Computed values

O vacancy near the amorphous-Al2O3/bixbyite-In2O3(001) interface, 2.5 Å inside c-In2O3 (bixbyite) from interface #2, site with 4 In neighbours | HISS (remark: one site in one model; the same calculation in HSE06 missed its lab check) | (+2/+1) charge-transition level measured from the valence-band top of bixbyite In2O3 3.42 eV | (+1/0) charge-transition level measured from the valence-band top of bixbyite In2O3 3.45 eV